monoclinic C$_{8}$H$_{16}$FeN$_{4}$Na$_{2}$O$_{4}$S$_{2}$ (space group P2$_{1}$/c, no. 14) by r2SCAN+rVV10 → mean Bader charge (S) 1.30 e